Within RPBE, diffusion of Re along the Rh(111)–α-Al₂O₃(0001) coincidence boundary, Al₂O₃ being Al-terminated (3:1 surface unit cells, twist angle 30°, in-plane strain in Al₂O₃ of -2.2% and -2.2%) (remark: the same calculation in r2SCAN missed its lab check; an idealized interface; the cell's two interfaces act on each other across the thin layer) is found to have an energy of the substitutional Re above the most stable state of Re there of 0.00 eV and an energy of the pair of substitutional Re and a vacancy on Rh sites above the most stable state of Re there of 0.56 eV.
volume diffusion of Re in BCC W was studied in RPBE (remark: the same calculation in r2SCAN missed its lab check), where its energy of the substitutional Re above the most stable state of Re there equals 0.00 eV and its energy of the pair of substitutional Re and a vacancy on W sites above the most stable state of Re there equals 2.97 eV.